## orthorhombic lanthanum gallate, +1.5% biaxial strain in the (001) plane
HSE06 results
theoretical minimum direct energy gap: 5.427 eV
measured: unstrained LaGaO3 (orthorhombic perovskite, Pnma): band gap = 4.4 eV

## zinc-blende ZnSe (F-43m), -3% uniaxial strain along [001]
AM05 results
theoretical minimum direct energy gap: 1.206 eV
measured: unstrained ZnSe (F-43m): band gap = 2.6 eV (300 K)

## AlGa₂PSb₂ (I4̄m2), on the lattice of AlGa2PAs2
LDA results
theoretical minimum direct energy gap: 0.379 eV

## ordered Hf₀.₅Ti₁.₅GeC₃ (P3m1)
B1WC results
theoretical minimum direct energy gap: 1.762 eV

## LaMoN₃ (Pmc2₁), -0.8% uniaxial strain along [010]
DD-RSH-CAM+SOC results
theoretical minimum direct energy gap: 2.195 eV

## hawleyite (cadmium sulphide), +1% uniaxial strain along [001]
HSE06 results
theoretical minimum direct energy gap: 1.880 eV
measured: unstrained CdS (zincblende, F-43m): band gap = 2.53 eV (300 K, direct)

## tetragonal hafnia
HSE06 results
theoretical minimum direct energy gap: 6.449 eV
measured: HfO2 (phase not stated): smallest direct gap = 5.9 eV

## ordered In₀.₂₅Ga₀.₇₅As (Amm2)
r²SCAN0 results
theoretical minimum direct energy gap: 1.768 eV
measured: In0.25Ga0.75As (alloy, F-43m): band gap = 1.18 eV (film, strained on GaAs, optical measurement)